DFT results

Calculations on the magnesium plutonium fluoride MgPuF6 (space group Fm-3m, #225) with r2SCAN yield an effective mass of electrons of 35.00 m₀.
With r2SCAN, we obtain for intermetallic Hf3Cu4Ga2 (space group C2/m, #12) an electron occupation of the 4p subshell per gallium atom of 2.9 and a normalized first moment of the occupied Ga 4p projected density of states about EF of -2.89 eV.
Calculations on the strontium tin silicide Sr2SnSi (space group Amm2, #38) with r2SCAN yield a C11 of 80.0 GPa, a C12 of 23.8 GPa, a C13 of 22.1 GPa, a C22 of 78.0 GPa, a C23 of 22.3 GPa and a C33 of 73.7 GPa.
Calculations on the scandium palladium gallium silicide Sc2Pd4GaSi (space group Amm2, #38) with r2SCAN yield a principal EFG component Vzz at the Ga site of -3.75 ×10²¹ V/m², a ηQ(Ga) of 0.74, a magnitude of CQ(Ga) of 15.5 MHz, a highest Ga NQR frequency of 8.43 MHz, a principal EFG component Vzz at the Si site of 1.61 ×10²¹ V/m² and a ηQ(Si) of 0.48.
Calculations on the rubidium erbium cadmium bromide RbErCdBr6 (space group P-31c, #163) with r2SCAN+rVV10 yield a V/N of 36 Å³ per atom.
Calculations on the lanthanum tin silicide La12SnSi6 (space group Im-3, #204) with r2SCAN yield a density of states at the Fermi level with spin-orbit coupling of 0.58 per eV per atom.
With r2SCAN, we obtain for the neodymium tantalum oxide NdTaO4 (space group P21/c, #14) a Pugh's ratio B/G of 3.05, a longitudinal wave velocity of 5.20 km s⁻¹, a shear wave velocity of 2.49 km s⁻¹, a mean acoustic wave velocity of 2.79 km s⁻¹, a Debye temperature θD of 352 K and a minimum lattice thermal conductivity κ_min of 1.0 W m⁻¹ K⁻¹.
Calculations on FeSrTeO6 (space group P-31c, #163) with r2SCAN+U yield a principal EFG component Vzz at the Te site of 6.60 ×10²¹ V/m², a ηQ(Te) of 0.62, a principal EFG component Vzz at the O site of 10.1 ×10²¹ V/m², a ηQ(O) of 0.37, a magnitude of CQ(O) of 6.28 MHz and a highest O NQR frequency of 1.83 MHz.
Calculations on the potassium copper chloride K3Cu2Cl9 (space group P-3m1, #164) with r2SCAN yield an energy separation to the next valence band of the same spin of 0.00 eV.
With r2SCAN, we obtain for the barium niobium sulfide BaNbS3 (space group P63/mmc, #194) an interband imaginary permittivity ε″ at 0.5 eV of 15, an interband imaginary permittivity ε″ at 0.75 eV of 5.2, an interband imaginary permittivity ε″ at 1 eV of 2.5, an interband imaginary permittivity ε″ at 1.25 eV of 1.9, an interband imaginary permittivity ε″ at 1.5 eV of 1.4 and an interband imaginary permittivity ε″ at 2 eV of 6.3.
With r2SCAN, we obtain for intermetallic Pd5SnBi (space group P4/mmm, #123) a bulk resistivity times mean free path along the axis where the product is largest of 20.6 ×10⁻¹⁶ Ω m².
With r2SCAN, we obtain for intermetallic SrGa2Al6 (space group P4/mmm, #123) a Re(ε) at 633 nm of -18 and an imaginary part of the relative permittivity at 633 nm of 44.
Calculations on CaPd4Ga8 (space group I4/mmm) with r2SCAN yield an unscreened Drude plasma frequency ħω_p of 4.71 eV, a lowest unscreened intraband plasma energy over electric-field directions of 3.91 eV, a ħω of the lowest plasmon of 14.36 eV, a LSPR quality factor −ε′/ε″ (λ = 633 nm) of 0.18, a solar absorptance at zero transmittance of 36 % and a luminous transmittance of a 10 nm thick film of 19 %.
With r2SCAN+rVV10, we obtain for the thallium uranium plutonium sulfide Tl4UPu3S8 (space group R-3m, #166) a formation energy per atom of -1.5 eV/atom.
With r2SCAN+rVV10, we obtain for the rubidium zinc tin chloride Rb2ZnSnCl6 (space group P1, #1) a V/N of 30 Å³ per atom.
Calculations on GeSb6Te10 (space group R-3m, #166) with r2SCAN+rVV10 yield a G of 21.8 GPa, a modulus of elasticity of 53.6 GPa, a ν of 0.23, a theoretical density of 6.34 g cm⁻³, a bulk modulus (K) of 30.7 GPa and a universal elastic anisotropy (AU) of 1.6. In the lab, GeSb6Te10 (R-3m) shows a density of 6.512 g/cm³ (trigonal, X-ray density).
Calculations on the barium strontium manganese chloride BaSr2MnCl8 (space group P2/m, #10) with HSE06 yield a magnitude of the largest Mn magnetic moment within atomic spheres of 4.53 μB.
With r2SCAN, we obtain for the titanium iron silicide TiFe4Si2 (space group P42/mnm, #136) an interband imaginary permittivity ε″ at 3 eV of 13 and an interband imaginary permittivity ε″ at 5 eV of 7.6.
Calculations on intermetallic WGa12Al6 (space group R-3, #148) with r2SCAN yield a CIE L* of 87, a CIE 1976 a* coordinate of 1, a b* value of 0.00 and a CIE 1976 a,b chroma of 1.
Calculations on the zirconium nickel arsenide Zr2NiAs (space group P21/m, #11) with r2SCAN yield a ⟨ε2^inter⟩ (800–2500 nm) of 32.
With r2SCAN+rVV10, we obtain for GdPo (space group P-6m2, #187) a formation energy per atom of -1.3 eV/atom.
Calculations on the hafnium nickel aluminum germanide Hf3NiAl3Ge2 (space group P-62m, #189) with r2SCAN yield a wavelength at the reflectance minimum of 440 nm and a dip reflectance of 47 %.
Calculations on Sc2PdS (space group Cmcm) with r2SCAN yield a formation energy per atom of -1.5 eV/atom.
With r2SCAN, we obtain for the strontium gold aluminum germanide Sr3AuAl3Ge2 (space group P-62m, #189) a Re(ε) at 633 nm of 6.1 and an imaginary part of the relative permittivity at 633 nm of 27.
Calculations on the calcium thulium bismuth oxide Ca2TmBiO6 (space group R3, #146) with HSE06 (remark: 4f levels left out) yield a computed band gap of 3.7 eV.
With r2SCAN, we obtain for the nickel aluminum silicide Ni5Al2Si (space group Pbam, #55) a formation energy per atom of -0.6 eV/atom.
Calculations on GeVO5P (space group P-1, #2) with HSE06 yield a magnitude of the largest V magnetic moment within atomic spheres of 1.54 μB.
With r2SCAN+rVV10, we obtain for RbAlThS4 (space group P21/m) an electron effective mass mn* (density of states) of 1.9 m₀, a conduction-band effective DOS at room temperature of 6.6e+19 cm^-3, a splitting between the lowest and second-lowest conduction bands of 0.35 eV, a hole effective mass mh* of 0.73 m₀, a m*_DOS,h of 1.8 m₀ and a NV (300 K) of 6e+19 cm^-3.
Calculations on intermetallic Ca2NiCu3Sn4 (space group P-4m2, #115) with r2SCAN yield a bulk resistivity times mean free path along the axis where the product is largest of 26.6 ×10⁻¹⁶ Ω m².
With r2SCAN, we obtain for Tl2Cs3I3Br2 (space group I4/mmm, #139) a bandgap (r2SCAN, SOC not included) of 3.34 eV.
With r2SCAN, we obtain for Ca5Cu2Ga (space group I4/mcm) an unscreened Drude plasma frequency ħω_p of 2.46 eV, a ħω of the lowest plasmon of 10.55 eV, a LSPR quality factor −ε′/ε″ (λ = 633 nm) of 0.81, a solar absorptance at zero transmittance of 34 %, a luminous transmittance of a 10 nm thick film of 40 % and a hyperbolic bandwidth of 0.00 eV.
With r2SCAN+U, we obtain for the chromium ruthenium fluoride CrRuF6 (space group R-3, #148) a Pugh's ratio B/G of 1.29, a longitudinal wave velocity of 4.62 km s⁻¹, a shear wave velocity of 2.85 km s⁻¹, a mean acoustic wave velocity of 3.15 km s⁻¹, a Debye temperature θD of 410 K and a minimum lattice thermal conductivity κ_min of 1.1 W m⁻¹ K⁻¹.